Simulation summary

amorphous WO3 with 4.1 OH per nm² (a model of tungsten's native oxide), carrying the product of O-H* + Ru(dmpd)2 → O-Ru(dmpd)* + Hdmpd, H2 adsorbed, 1.46 nm² supercell by transition-state theory on r2SCAN+rVV10 (remark: not checked against measurements; one patch of a glass that a learned potential made; the precursor's own reaction is doubtful) → Arrhenius activation energy of molecular desorption (250 °C) 0.44 eV, log10 of the prefactor of molecular desorption in s⁻¹ (250 °C) 15.6, log10 of the rate constant of molecular desorption in s⁻¹ (150 °C) 10.3, log10 of the rate constant of molecular desorption in s⁻¹ (250 °C) 11.3, log10 of the rate constant of molecular desorption in s⁻¹ (350 °C) 12.0, log10 of the rate constant of molecular desorption in s⁻¹ (450 °C) 12.5
(0001) facet of hexagonal La2O3 bearing 10.0 hydroxyl (OH) groups per square nanometer, reaction [C6H6N]* + MoO2Cl2 → Cl* + [C6H6N]MoO2Cl at a full inhibitor layer of aniline (bound by aniline + OH* → C6H6N* + H2O; 3.3 per nm²), 10 Pa gas pressure, 1.20 nm² cell by transition-state theory on rev-vdW-DF2//r2SCAN+rVV10 (remark: not checked against measurements; from a constrained structure, not a true saddle; the constraint may raise the top; the slab has a lower form; the surface has many forms, and lower ones may exist; with estimated vibrations) → Arrhenius activation energy of the reaction from the adsorbed state (400 °C) 0.55 eV, log10 of the rate constant of the reaction from the adsorbed state in s⁻¹ (400 °C) 7.2, log10 of the reaction probability per collision (400 °C) -5.5
Mo(110) surface covered by half a monolayer of oxygen on triply coordinated sites in a (2×1) pattern, reaction MoO2Cl2 → MoO2Cl* + Cl* at a full inhibitor layer of aniline (bound by aniline → C6H6N* + ½ H2; 3.9 per nm²), less one molecule per cell,, 1.82 nm² supercell by optB88-vdW//r2SCAN+rVV10 (remark: not checked against measurements; a higher saddle may lie on the way; the inhibitors move aside, over an unknown barrier) → transition-state energy (relative to the separated reactants) -0.31 eV, activation barrier (from the adsorbed state) 1.53 eV, shift of the transition-state energy by the inhibitor (inhibited less uninhibited surface, each at its best site) 1.43 eV
amorphous SiO2 with 4.1 OH per nm², MoCl5 adsorbed on a full inhibitor layer of octylphosphonic acid (bound by OctPO3H2 + OH* → PC8H18O3* + H2O; 4.1 per nm²), 1.45 nm² cell by rev-vdW-DF2//r2SCAN+rVV10 (remark: not checked against measurements; one patch of a glass that a learned potential made; the slab has a lower form) → molecular adsorption energy (negative if bound) -0.50 eV
H-capped silicon (100)-(2×1) surface, one H on each atom of the dimers, reaction Si-H* + MoO2(acac)2 → Si-MoO2(acac)* + Hacac (MoO2(acac)2 = bis(acetylacetonato)dioxomolybdenum), 10 Pa gas pressure, 2.36 nm² cell by transition-state theory on optB88-vdW//r2SCAN+rVV10 (remark: r2SCAN+rVV10 missed its lab check on sticking probabilities; with estimated vibrations) → log10 of the net rate per site in s⁻¹, ignoring competing reactions (150 °C) -15.9, log10 of the net rate per site in s⁻¹, ignoring competing reactions (250 °C) -13.4, log10 of the net rate per site in s⁻¹, ignoring competing reactions (350 °C) -11.6, log10 of the net rate per site in s⁻¹, ignoring competing reactions (450 °C) -10.3
aminated (001) facet of monoclinic HfO2 with bridge sites occupied by NH2 at 3.8 groups/nm² and OH at 3.8 groups/nm², MoO2Cl2 adsorbed, 10 Pa gas pressure, 1.06 nm² cell by transition-state theory on HSE06-D3(BJ)//r2SCAN+rVV10 (remark: not checked against measurements; the slab has a lower form) → log10 of the equilibrium fractional coverage by the intact molecule, ignoring reactions (250 °C) 0.0
bare W(110), reaction SiH2(NEt2)2 → SiH(NEt2)2* + H* (SiH2(NEt2)2 = bis(diethylamino)silane) at a full inhibitor layer of butanethiol (bound by BuSH → C4H9S* + ½ H2; 6.1 per nm²), less one molecule per cell,, 1.48 nm² cell, gas at 10 Pa by transition-state theory on optB88-vdW//r2SCAN+rVV10 (remark: not checked against measurements; from a constrained structure, not a true saddle; the inhibitors move aside, over an unknown barrier; the reference layer relaxed to a lower form; the top may be a constrained point on the way into the layer; with estimated vibrations) → Arrhenius activation energy of the reaction from the adsorbed state (250 °C) 3.80 eV, log10 of the rate constant of the reaction from the adsorbed state in s⁻¹ (250 °C) -24.7, log10 of the reaction probability per collision (250 °C) -36.4
hydroxylated wurtzite ZnO(0001) (5.6 bridging OH/nm²), reaction [C4H9S]* + Ru(EtCp)2 → EtCp* + [C4H9S]Ru(EtCp) (Ru(EtCp)2 = bis(ethylcyclopentadienyl)ruthenium) at a full inhibitor layer of butanethiol (bound by BuSH + OH* → C4H9S* + H2O; 5.5 per nm²), 10 Pa gas pressure, 1.44 nm² cell by transition-state theory on r2SCAN+rVV10 (remark: not checked against measurements; from a constrained structure, not a true saddle; the final products' energy is unknown; the polar slab has an unscreened field; with estimated vibrations) → log10 of the net rate per site in s⁻¹, ignoring competing reactions (150 °C) -97.0, log10 of the net rate per site in s⁻¹, ignoring competing reactions (250 °C) -78.6, log10 of the net rate per site in s⁻¹, ignoring competing reactions (350 °C) -66.1